First-principles data

Compound, Case, Method, Remark, Result
a (110) superlattice of perovskite SrTiO3 and SrHfO3, "2 and 2 cation planes in turn, stress-free, space group Pc, pseudocubic axes a ≤ b", PBEsol on r²SCAN+rVV10 geometries, not checked against measurements, a-axis Born effective charge averaged over the Sr atoms 2.52 e; mean Born charge of strontium in the b direction 2.52 e; mean Z*_cc(Sr) 2.53 e; a-axis Born effective charge averaged over the Ti atoms 6.26 e; mean Born charge of titanium in the b direction 6.26 e; mean Z*_cc(Ti) 5.60 e
Sr-site-substituted SrTiO3 in the perovskite structure (4 Ca per 8 f.u.), "one quasi-random cell, (111) film at +2% biaxial strain, space group P1, pseudocubic axes a ≤ b ≤ c", PBEsol on r²SCAN+rVV10 geometries, not checked against measurements, a-axis Born effective charge averaged over the Sr atoms 2.48 e; mean Born charge of strontium in the b direction 2.55 e; mean Z*_cc(Sr) 2.65 e; a-axis Born effective charge averaged over the Ca atoms 2.57 e; mean Born charge of calcium in the b direction 2.53 e; mean Z*_cc(Ca) 2.49 e